Computed values

crystal; symmetry; system; theory; remark; energy relative to the P3m1 ordering with 33% unlike pairs [meV/atom]
MgZnO2; P3m1; P3m1 order with 50% unlike pairs; MACE-MPA-0+D3(BJ) (machine-learned potential); -; -3.004
triclinic GaAlInP₃; #1; -; r²SCAN; -; -10.54
MgZn2O3; P63mc; -; GGA-PBE; doubtful: it includes the strain energy of another functional's geometry; 0.204
GaAlN2; P3m1; P3m1 order with 50% unlike pairs; r²SCAN; doubtful: it includes the strain energy of another functional's geometry; -0.261
hexagonal Cd₃Se₂Te; #186; -; GGA-PBEsol; -; 0.000
Ga2AlN3; P3m1; P3m1 order with 17% unlike pairs; PET-OMat-S+D3(BJ) (machine-learned potential); -; -0.441
hexagonal CuZn₂O₃; #186; -; GGA-PBE; -; 1.224